Simulation summary

Q: What does PBEsol give for MgLaYAl (F-43m)?
A: The formation enthalpy is -0.27 eV atom⁻¹.

Q: What does MS2 give for Rb3RhCl2F4 (C2/m) (remark: doubtful: it includes the strain energy of another functional's geometry)?
A: The formation enthalpy is -2.09 eV atom⁻¹.